{"formula": "reduced-density amorphous InGaZnO4 (ρ = 5.24 g cm⁻³)", "case": "O atom (bonded to 2 Ga and 1 Zn; 1.96 Å from the defect) at interstitial H (charge -1; as a hydroxyl; nearest metals Ga at 2.5 Å, Ga at 2.7 Å, In at 2.7 Å, Ga at 3.3 Å and Zn at 3.3 Å)", "xc": "HSE06 on r2SCAN geometries", "remark": "such values missed their lab check; a learned potential made the glass; metals trap two of the electrons, and in HSE06 such forms are almost never as stable as charge +1; includes a lasting rearrangement of the glass", "electric quadrupole coupling constant C_Q of the O-17 nucleus [MHz]": -3.98}